The (0001) face of CoNi$_{2}$ (P$\bar{3}$m1) (12.0 Å thin film) was studied in PBEsol, where its avg. NN distance r$_{NN}$ equals 2.433 Å, its film thickness (nucleus to nucleus) equals 9.967 Å and its shortest interatomic contact equals 2.424 Å.
A Zn$_{\mathrm{Co}}$ center in CoIrMn$_{6}$ (P$\bar{6}$m2) (on 1 of 6 sublattice sites) was studied in r2SCAN+rVV10, where its substitution energy equals -0.05 eV.
A Sn$_{\mathrm{Sb}}$ center in As$_{3}$B$_{5}$Sb$_{2}$ (C2) (on 1 of 6 sublattice sites) was studied in r2SCAN, where its a equals 11.07 Å, its b equals 4.969 Å, its unit cell dimension c equals 7.845 Å, its mean dopant-site bond length (CN = 4) equals 2.261 Å and its atomic volume change ΔΩ/Ω$_{0}$ equals -0.054 %.
The (001) face of N$_{2}$Sn (Pa$\bar{3}$) (12.7 Å thin film) was studied in HSE12s, where its computed energy gap equals 1.25 eV.
The (110) face of Cu$_{3}$Ni$_{7}$ (C2/m) (10.1 Å thin film) was studied in HSE06, where its computed energy gap equals 0.00 eV.
Within r2SCAN, a Ca$_{\mathrm{Nb}}$ center in A15 niobium-three-tin (Pm$\bar{3}$n) (on 1 of 24 sublattice sites) is found to have an a of 5.334 Å, a mean dopant-site bond length (CN = 14) of 3.185 Å and an atomic volume change ΔΩ/Ω$_{0}$ of 1.668 %.
Within PBEsol, the (100) face of orthorhombic ClO$_{4}$Tl (Pnma) (9.3 Å thin film) is found to have an ionisation energy of 7.24 eV.
The (010) face of MoTa$_{2}$Ti (Immm) (9.2 Å thin film) was studied in HSE06, where its electron work function equals 4.83 eV.
Within LDA, IrMn$_{5}$ (P$\bar{6}$2m) is found to have a computed energy gap of 0.00 eV.
Within PET-OMAD-S (machine-learned potential), Ag$_{6}$Pt$_{2}$Ta (Immm) (remark: doubtful: the cell and its end members may not have kept one structure) is found to have an enthalpy of mixing ΔH$_{mix}$ from the I4/mmm end members TaPt$_{8}$ and TaAg$_{8}$ of 37.03 meV per atom.
Within PET-OMAD-S (machine-learned potential), SbSiTi (P4/nmm) is found to have a mean atomic volume of 17.5 Å3/atom.
The (100) surface of LuHOSe (P21/m) (10.1 Å film) was studied in r2SCAN, where its ionisation energy equals 5.43 eV.